DFT results

At the rev-vdW-DF2 level, one tantalum atom on an unsupported, defect-free monolayer of 1H-NbS₂ (where it lands, in a periodic sheet of 48 atoms) shows a work function (on the atom's side) of 5.41 eV. According to rev-vdW-DF2, atomic F adlayer on Rh(111) (1.01 nm² cell) has a work function (1.0 per nm²) of 5.60 eV, a mean Bader charge per adsorbate (1.0 per nm²) of -0.61 e, a work function (4.0 per nm²) of 6.06 eV, a mean Bader charge per adsorbate (4.0 per nm²) of -0.60 e, a work function (6.0 per nm²) of 6.64 eV and a mean Bader charge per adsorbate (6.0 per nm²) of -0.58 e. According to r²SCAN+rVV10, a full inhibitor layer of benzotriazole (bound by benzotriazole → C6H4N3* + ½ H2) on pristine TiN(100) (1.78 nm² cell, 5.0 molecules per nm²) (remark: its electronic state is in doubt) has a work function of 3.78 eV. According to r2SCAN meta-GGA, an unsupported (100) film with a thickness of 1.73 nm, made of Mo (Im-3m) (11 atomic layers) (remark: this method missed its lab check on elements' work functions) has a work function of 3.77 eV. According to rev-vdW-DF2, atomic C adlayer on W(110) (1.14 nm² cell) has a work function (0.9 per nm²) of 5.04 eV, a mean Bader charge per adsorbate (0.9 per nm²) of -1.44 e, a work function (3.5 per nm²) of 5.04 eV and a mean Bader charge per adsorbate (3.5 per nm²) of -1.35 e. At the rev-vdW-DF2 level, an adlayer of CH3C on Al-terminated Al3Ta(110) (1.4 nm² cell) (remark: the surface itself rearranges; at best metastable in rev-vdW-DF2; lies above a mixture of thinner and denser layers in rev-vdW-DF2) shows a work function (9.3 per nm²) of 3.46 eV. At the RPBE//r²SCAN+rVV10 level, initially clean NiAl(110) after adsorption of 8.7 Cl atoms per nm² (0.92 nm² cell) (remark: r2SCAN+rVV10 missed its lab check on level shifts) shows a work function of 4.66 eV and a change in work function from the unmodified surface of 0.04 eV. At the RPBE on rescaled PBEsol geometries level, a free-standing 0.42 nm thick (100) film of CoAl (Pm-3m) (3 atomic layers, both faces Al-terminated) (remark: this method missed its lab check on elements' work functions) shows a work function of 3.83 eV. At the r2SCAN meta-GGA level, a freestanding nanowire (growth direction [100], diameter 1.52 nm) of Nb (Im-3m) (33 atoms per repeat) (remark: this method missed its lab check on elements' work functions; magnetic here, unlike the bulk, perhaps spuriously) shows a work function of 3.88 eV. At the r²SCAN+rVV10 level, an Ta(100) substrate with a pseudomorphic Ag coating (2 monolayers) shows a work function of 3.86 eV, a shortest distance from the first layer to substrate Ta of 2.89 Å, a Bader charge per atom of the first layer of -0.44 e, a magnitude of the top layer's Hirshfeld spin moment per atom of 0.00 μB and a top layer's d-band centre relative to the Fermi level of -4.41 eV. According to PBEsol on rescaled r²SCAN geometries, an unsupported (111) film with a thickness of 4.05 nm, made of Au (Fm-3m) (17 atomic layers) (remark: this method missed its lab check on elements' work functions) has a work function of 5.29 eV. At the r2SCAN meta-GGA level, an unsupported (110) film with a thickness of 1.05 nm, made of AlRu (Pm-3m) (5 atomic layers) (remark: this method missed its lab check on elements' work functions; magnetic here, unlike the bulk, perhaps spuriously) shows a work function of 4.79 eV. At the r²SCAN+rVV10 level, initially bare Al(111), after adsorbing 14.5 S per nm² (0.83 nm² cell) (remark: a rebuilt layer, which a real surface needn't reach; this method missed its lab check on level shifts) shows a work function of 4.06 eV and a change in work function from the unmodified surface of -0.13 eV. At the rev-vdW-DF2 level, the SiH adlayer on the Si-terminated C54 TiSi₂(111) surface (1.36 nm² cell) (remark: the surface itself rearranges; lies above a mixture of thinner and denser layers in rev-vdW-DF2) shows a work function (2.2 per nm²) of 4.59 eV and a mean Bader charge per adsorbate (2.2 per nm²) of -0.21 e. According to r2SCAN meta-GGA, a free-standing 1.35 nm diameter [100] nanowire of CuAl2 (I4/mcm) (60 atoms per repeat, as Al40Cu20) (remark: this method missed its lab check on elements' work functions; partly reconstructed from the ideal cut) has a work function of 4.41 eV. According to r²SCAN+rVV10, an Au(110) substrate with a pseudomorphic W coating (1 monolayer) has a work function of 4.73 eV, a shortest distance from the first layer to substrate Au of 2.69 Å, a Bader charge per atom of the first layer of 0.73 e, a magnitude of the top layer's Hirshfeld spin moment per atom of 0.80 μB and a top layer's d-band centre relative to the Fermi level of -0.35 eV. At the r²SCAN+rVV10 level, pseudomorphic Zn on single-layer WS₂ (2 monolayers) shows a work function of 4.25 eV, a shortest distance from the first layer to substrate S of 2.53 Å, a Bader charge per atom of the first layer of 0.11 e and a magnitude of the top layer's Hirshfeld spin moment per atom of 0.00 μB. According to rev-vdW-DF2, Cl adatom layer on IrAl(110) terminated by both Al and Ir atoms (1.02 nm² cell) (remark: the surface itself rearranges) has a work function (9.8 per nm²) of 5.91 eV and a mean Bader charge per adsorbate (9.8 per nm²) of -0.63 e. According to r²SCAN+rVV10, initially bare cubic TaN(100), after replacing 10.4 N per nm² by O (0.77 nm² cell) (remark: a rebuilt layer, which a real surface needn't reach; the starting surface has a lower form) has a work function of 5.17 eV and a change in work function from the unmodified surface of 2.04 eV. At the r²SCAN+rVV10 level, single-atom Cr on a free-standing graphene monolayer with a 4-atom vacancy (central C + 3 first neighbours) (where it lands, in a periodic sheet of 68 atoms) shows a work function (on the atom's side) of 4.56 eV. According to rev-vdW-DF2, an overlayer of CHC on Si-terminated NiSi₂(111) (1.15 nm² cell) (remark: the surface itself rearranges; at best metastable in rev-vdW-DF2; lies above a mixture of thinner and denser layers in rev-vdW-DF2) has a work function (11.3 per nm²) of 3.48 eV and a mean Bader charge per adsorbate (11.3 per nm²) of -1.28 e. At the rev-vdW-DF2 level, one tantalum atom on an unsupported, defect-free monolayer of 1H-TaS₂ (where it lands, in a periodic sheet of 48 atoms) shows a work function (on the atom's side) of 5.27 eV. According to rev-vdW-DF2, SiH on NiSi(111) with mixed Ni/Si termination (1.16 nm² cell) has a work function (0.9 per nm²) of 4.88 eV, a mean Bader charge per adsorbate (0.9 per nm²) of 0.06 e, a work function (2.6 per nm²) of 4.74 eV, a mean Bader charge per adsorbate (2.6 per nm²) of 0.07 e, a work function (7.8 per nm²) of 4.50 eV and a mean Bader charge per adsorbate (7.8 per nm²) of 0.06 e. At the rev-vdW-DF2 level, an adlayer of atomic N on Si-terminated TiSi(210) (axes b < c < a) (0.97 nm² cell) (remark: the surface itself rearranges; the thin slab's top layer has slid) shows a work function (14.4 per nm²) of 5.06 eV and a mean Bader charge per adsorbate (14.4 per nm²) of -1.84 e. At the RPBE//r²SCAN+rVV10 level, initially bare Cu(111), after adsorbing 18.2 H per nm² (0.66 nm² cell) (remark: r2SCAN+rVV10 missed its lab check on level shifts) shows a work function of 4.62 eV and a change in work function from the unmodified surface of -0.04 eV. At the rev-vdW-DF2 level, adsorbed I atoms on γ-TiAl(110) with Al termination (1.37 nm² cell) (remark: the surface itself rearranges) shows a work function (4.4 per nm²) of 4.88 eV, a mean Bader charge per adsorbate (4.4 per nm²) of -0.69 e, a work function (5.1 per nm²) of 4.78 eV, a mean Bader charge per adsorbate (5.1 per nm²) of -0.68 e, a work function (6.6 per nm²) of 4.96 eV and a mean Bader charge per adsorbate (6.6 per nm²) of -0.67 e. According to RPBE//r²SCAN+rVV10, H/Pd(111) with 15.3 H atoms nm⁻² adsorbed on the originally clean surface (0.79 nm² cell) (remark: its electronic state is in doubt; r2SCAN+rVV10 missed its lab check on level shifts; r2SCAN+rVV10's magnetism here may be an artefact) has a work function of 5.17 eV and a change in work function from the unmodified surface of 0.14 eV. According to r²SCAN+rVV10, Fe on free-standing divacancy graphene (where it lands, in a periodic sheet of 70 atoms) has a work function (on the atom's side) of 4.37 eV. At the r²SCAN+rVV10 level, a single K adatom on suspended graphene containing a divacancy with its 4 edge atoms alternately replaced by N and O (where it lands, in a periodic sheet of 70 atoms) shows a work function (on the atom's side) of 2.93 eV. At the rev-vdW-DF2 level, CO adlayer on the Ru(10-15) surface (1.35 nm² cell) (remark: the surface itself rearranges) shows a work function (16.2 per nm²) of 6.45 eV and a mean Bader charge per adsorbate (16.2 per nm²) of -0.31 e. According to rev-vdW-DF2, H adatom overlayer on Si-terminated WSi₂(112) (tetragonal phase) (1.24 nm² cell) has a work function (7.2 per nm²) of 4.82 eV, a mean Bader charge per adsorbate (7.2 per nm²) of -0.52 e, a work function (9.6 per nm²) of 4.68 eV, a mean Bader charge per adsorbate (9.6 per nm²) of -0.47 e, a work function (12.1 per nm²) of 4.21 eV and a mean Bader charge per adsorbate (12.1 per nm²) of -0.49 e. At the RPBE on rescaled r²SCAN geometries level, an unsupported (10-10) film with a thickness of 0.35 nm, made of Si₂V (P6₂22) (5 atomic layers, both faces Si-terminated and cut 0.64 Å above the next Si layer) (remark: this method missed its lab check on elements' work functions) shows a work function of 4.51 eV.